Calculations on CsBiO₂ [No. 15] with an optimally tuned hybrid with spin-orbit coupling yield a calculated band gap of 4.01 eV.
With HSE06 hybrid DFT, we obtain for Lu₂PdO₄ [No. 64] a calculated band gap of 2.05 eV.
With G0W0 with spin-orbit coupling, we obtain for In7GaO12 [C2/c] a calculated band gap of 2.95 eV.
With HSE06 hybrid DFT, we obtain for ordered MgTe₀.₈S₀.₂ [No. 119] a calculated band gap of 3.06 eV.
Calculations on TeSe5 [C2] with HSE06 hybrid DFT yield a calculated band gap of 1.37 eV.
With r2SCANh, we obtain for SrPtTeO₆ [No. 149] a calculated band gap of 3.73 eV.
With HSE06 hybrid DFT, we obtain for gallium orthovanadate [No. 13] a calculated band gap of 2.92 eV.
With r2SCAN meta-GGA, we obtain for HoMgCd [P-62m] (remark: 4f levels left out) a calculated band gap of 0.00 eV.
In the lab, LiYF4 (I41/a) shows a band gap of 10.0 eV (scheelite). Calculations on lithium yttrium tetrafluoride [No. 88] with HSE06 hybrid DFT yield a calculated band gap of 10.41 eV.
With DD-r2SCANH with spin-orbit coupling, we obtain for magnesium indium selenide [No. 166] a calculated band gap of 1.58 eV.
Calculations on zircon-type dysprosium orthoarsenate with HSE06 hybrid DFT (remark: 4f levels left out) yield a calculated band gap of 6.12 eV.
With HSE06 hybrid DFT, we obtain for Zn₁₅Hf₁₆WO₄₈ [No. 1] a calculated band gap of 1.72 eV.